First-principles data

Formula & System & Method & Remark & Log10 of the net rate per site in s⁻¹, ignoring competing reactions (150 °C) & Log10 of the net rate per site in s⁻¹, ignoring competing reactions (250 °C) & Log10 of the net rate per site in s⁻¹, ignoring competing reactions (350 °C) \\
\hline
model SiOCH: methylated a-SiO2, 2.8 Si-CH3 nm⁻², 1.4 OH nm⁻² & reaction O-H* + Ru(dmbd)(CO)3 → O-Ru(CO)3(dmbd·H)* (Ru(dmbd)(CO)3 = tricarbonyl(2,3-dimethylbutadiene)ruthenium) at a full inhibitor layer of (dimethylamino)trimethylsilane (bound by SiMe3(NMe2) + H* → SiC3H9* + C2H7N; 0.7 per nm²), 1.45 nm² slab cell, gas phase at 10 Pa & transition-state theory on rev-vdW-DF2//r²SCAN+rVV10 & not checked against measurements; an unconfirmed saddle; one patch of a glass that a learned potential made; the product can fall back, so it assumes a further step that takes 1 s; the slab may have a lower form; with estimated vibrations & -19.9 & -19.0 & -18.4 \\
bare Ru(0001) slab & reaction Hf(NMe2)4 → C8H23HfN4* + H* (by C-H scission; Hf(NMe2)4 = tetrakis(dimethylamido)hafnium) at a full inhibitor layer of (dimethylamino)trimethylsilane (bound by SiMe3(NMe2) → SiC5H14N* + ½ H2; 1.9 per nm²), 1.57 nm² slab cell, gas phase at 10 Pa & transition-state theory on optB88-vdW//r²SCAN+rVV10 & not checked against measurements; assumes that the H is carried off; the inhibitors move aside, over an unknown barrier; with estimated vibrations & -8.9 & -8.5 & -8.2 \\
amorphous Si3N4 with 4.3 NH2 and 4.3 NH per 100 Å² of surface & reaction N-H* + Mo(NtBu)2(NMe2)2 → N-Mo(NtBu)2(NMe2)* + HNMe2 (Mo(NtBu)2(NMe2)2 = bis(tert-butylimido)bis(dimethylamido)molybdenum) at a full inhibitor layer of acetylacetone (enol) (bound by Hacac + NH2* → C5H7O2* + NH3; 3.4 per nm²), 1.16 nm² slab cell, gas phase at 10 Pa & transition-state theory on HSE06-D3(BJ)//r²SCAN+rVV10 & not checked against measurements; crowded by its periodic images; from a constrained structure, not a true saddle; its edge-sharing tetrahedra may be unusually reactive; one patch of a glass that a learned potential made; the final products' energy is unknown; the slab has a lower form; with estimated vibrations & -85.7 & -70.3 & -59.8 \\
bare W(110) slab & reaction HfCp(NMe2)3 → C11H22HfN3* + H* (by C-H scission; HfCp(NMe2)3 = (cyclopentadienyl)tris(dimethylamido)hafnium) at a full inhibitor layer of benzenethiol (bound by PhSH → C6H5* + S* + ½ H2; 2.0 per nm²), 1.48 nm² slab cell, gas phase at 10 Pa & transition-state theory on optB88-vdW//r²SCAN+rVV10 & not checked against measurements; a product has no bond to the surface, and might desorb; assumes that the H is carried off; with estimated vibrations & -1.9 & -2.9 & -3.6 \\